First-principles data

- Ga2AlSb2As (Cm, no. 8): PBEsol D_calc 5.029 g/cm^3, nearest-neighbor distance averaged over all atoms 2.538 Å, length of lattice vector a 18.35 Å, unit cell dimension b 4.234 Å, lattice parameter c 8.473 Å, conventional-cell β 103.4 deg
- B20 NiSi (P213, no. 198), (001) slab, 11.2 Å thick film: r2SCAN work function Φ 4.79 eV; vs expt.: NiSi (Pnma): work function = 4.82 eV
- PbCdTe2 (R3m, no. 160): PET-OMat-S+D3(BJ) (machine-learned potential) average volume per atom 37.6 A^3/atom
- ordered Cd0.25Zn0.75O (Cm, no. 8), (010) slab, 6.6 Å thick film: PBE electron affinity χ 4.60 eV